Simulation summary

Formula & Case & Method & Remark & Initial-state chemical shift of the In 1s binding energy from its mean in the defect-free film [eV] & In 1s BE shift (initial state only, same atom, defective minus pristine) [eV] \\
\hline
amorphous InGaZnO4 (a-InGaZnO4) & In atom (bonded to 6 O; 2.99 Å from the defect) at interstitial H (charge -1; as a hydroxyl; nearest metals Ga at 2.2 Å, Zn at 2.3 Å, Ga at 2.7 Å, Ga at 2.7 Å and In at 3.0 Å) & DFT-r2SCAN & not checked against measurements; a learned potential made the glass; metals trap two of the electrons, and in HSE06 such forms are almost never as stable as charge +1; without the cell's charged background, about 0.2 eV higher per unit of positive charge; with the core hole its sign may differ & 0.11 & 0.14 \\